Calculated properties

compound	space group	system	theory	remark	result
SnGaBaCsTe4	P2_1/c	-	r2SCAN+rVV10	-	volume per atom 39.1 Å³ per atom
Pb2Pd3Sb(11-22) surface	P6_3/mmc	-	DFT-PBEsol	perhaps lowered by a distortion	specific surface energy 0.88 J/m²
TaNi2Nd3O9	P2_1/c	temperature: 300	r2SCAN+U	-	Γ_4ph/Γ_total of heat-carrying phonons at 300 K (r2SCAN+U, BTE) 5.0 %; r2SCAN+U BTE phonon MFP at 50% thermal conductivity accumulation at 300 K 44.2 nm
WTiSi4	P6_422	-	r2SCAN, with independent particles	-	film extinction coefficient at 365 nm 2.52; n (film, λ = 365 nm) 3.87
SnGeSeS	R3m	-	perturbation theory (r2SCAN)	-	ion-clamped dielectric constant passed to AMSET 13.9
ScW2C3	P63/mmc	(10-14) surface	DFT-PBEsol	-	specific surface energy 3.06 J/m²
InZn2PSe2	R3m	temperature: 300	r2SCAN+rVV10	-	phonon thermal conductivity along the c axis at 300 K from r2SCAN Boltzmann transport calculations 12.22 W/(m·K)
Nb2CuHSe2S2	Pmma	-	HSE06+D3	-	volume per atom 15.8 Å³ per atom
Al4InAs5(100) surface	I-4m2	-	r2SCAN+rVV10	-	specific surface energy 0.91 J/m²
Al3MgNOF12	Pmm2	-	DFT-HSE06	-	calculated minimum direct energy gap 5.56 eV
Ga4Mg7Ba2K2F24	Fd-3m	-	a learned potential, Reuss's bound at 300 K, on a structure that the potential relaxed and DFT didn't	-	bulk modulus in the Reuss approximation at 300 K computed with a machine-learned force field 60.2 GPa
wurtzstannite CZGeS	-	-	DFT-HSE06	-	ΔHf -0.58 eV/atom
potassium osmate(VI)	Pbam	-	DFT-HSE06	-	calculated minimum direct energy gap 2.10 eV
Sc3MoN4	Pm-3m	-	DFT-r2SCAN	-	volume per atom 11.0 Å³ per atom
SnRb5P3	Pnma	-	r2SCANh	-	net magnetic moment μ 0.00 μB/atom
MgSi8C8	R-3m	-	TASK	-	calculated offset of the lowest direct gap above the band gap from the TASK meta-GGA 2.01 eV